Compound; Symmetry; System; Method; Remark; Result
Ir-Rh compound Ir₅Rh; Amm2, no. 38; (110) face, 6.9 Å slab; DFT-r2SCAN; -; work function φ 5.17 eV
V-Rh compound V₄Rh₅; -; (100) slab, slab thickness ca. 8 Å, Miller indices {110} in the underlying cubic lattice, Co substitution at the outermost Rh positions; DFT-r2SCAN; doubtful; "density of electronic states g(E) within roughly 0.2 eV on either side of the Fermi level 1.010 states/eV per atom; spin polarization near the Fermi level -5.87 %; largest atomic spin magnetic moment 1.482 μB"